Crystal; Symmetry; Theory; Electronic DOS in a window of about ±0.2 eV centered on the Fermi energy [states/eV per atom]; Fermi velocity averaged over the Fermi surface [10⁵ m/s]
VWCN; R3m; DFT (PBEsol); 0.447; 4.518